Calculated properties

We ran r²SCAN on matlockite (PbFCl) (P4/nmm) (remark: without LO-TO splitting) and found that its highest zone-center phonon is 293 cm-1.
When Be3CdO4 (I-42m, #121) (in the Be3ZnO4 lattice) is calculated with HSE06@PBE, the calculated band gap is 5.0 eV.
We ran DFT-LDA on HgZnSSe (R3m, #160) (+3% equibiaxial strain in (0001)) and found that its lowest optical phonon at the zone centre (negative if imaginary) is 34.14 cm⁻¹.
We ran r2SCAN+D3(BJ) on NaBiS2 (P4/mmm) (at 4 GPa) and found that its volume is 21 Å³/atom.